First-principles data

Compound & Functional & Remark & Thermochemical threshold energy at 0 K [eV] \\
\hline
gas-phase dissociative electron attachment e⁻ + MoCl(NMe2) → MoCl + NMe2⁻ & B2GP-PLYP-D3(BJ)//ωB97X-D3(BJ) & not checked against measurements & 2.68 \\
the gas-phase dissociative electron attachment e⁻ + GeCl3(OH) → GeCl2(OH)⁻ + Cl & r2SCAN-D4//ωB97X-D3(BJ) & not checked against measurements & 0.40 \\